Simulation summary

* TiPtSi (#62), niobium atom occupying a titanium lattice site (NbTi), site fraction 1/8: DFT-r2SCAN substitutional energy 0.6 eV
* Ag₄CuIn (#123), palladium atom occupying a silver lattice site (PdAg) (13-fold site), site fraction 1/16: r²SCAN+SOC (remark: doubtful: it includes the strain energy of another functional's geometry) substitutional energy -0.5 eV
* Sc5Al3N8 (P2/m), P substituting for N (site 2 of 4), 1 in 16: r²SCAN+D3(BJ)-ATM substitutional energy 4.8 eV
* MnCo2Ge (Fm-3m), Y substituting for Mn, 1 in 8: r²SCAN+rVV10 substitutional energy 1.3 eV
* MgZn3O4 (Cmmm), Cd substituting for Zn (site 2 of 2), 1 in 12: vdW-DF2 (remark: doubtful: it includes the strain energy of another functional's geometry) substitutional energy 1.2 eV
* La₃BiSe₂ (#164), sulfur atom occupying a selenium lattice site (SSe), site fraction 1/8: DFT-r2SCAN substitutional energy -0.3 eV
* SrAuSi (#187), cadmium atom occupying a gold lattice site (CdAu), site fraction 1/8: MS-B86bl (remark: doubtful: it includes the strain energy of another functional's geometry) substitutional energy 1.1 eV
* Ti₂Sn (#194), zirconium atom occupying a titanium lattice site (ZrTi) (14-fold site), site fraction 1/24: r²SCAN+SOC (remark: doubtful: it includes the strain energy of another functional's geometry) substitutional energy -0.2 eV
* MnPdNiAu (#119), platinum atom occupying a nickel lattice site (PtNi), site fraction 1/8: DFT-PBEsol substitutional energy -0.3 eV
* TiTaC₂ (#10), vanadium atom occupying a titanium lattice site (site 2 of 2), site fraction 1/6: PET-OMat-S (machine-learned potential) substitutional energy 1.2 eV
* NbSn₃S₈, tantalum atom occupying a niobium lattice site (TaNb) in a sheet, site fraction 1/4: r²SCAN+SOC (remark: doubtful: it includes the strain energy of another functional's geometry) substitutional energy -0.2 eV
* Ruddlesden–Popper Ba₃Sn₂O₇, tantalum atom occupying a tin lattice site (TaSn), site fraction 1/4: DFT-HSE06 (remark: doubtful: it includes the strain energy of another functional's geometry) substitutional energy -3.2 eV